Computed values

According to GGA-PBEsol, La2PSb2Sc2 (I4/mmm, no. 139) has a C33 of 158.8 GPa, a C44 of 19.14 GPa, a Poisson's ratio ν_H in the Hill approximation of 0.269, a polycrystalline P-wave velocity of 4.564 km/s, a v_t (polycrystal) of 2.567 km/s and a θ_D from the mean sound velocity of 283.9 K.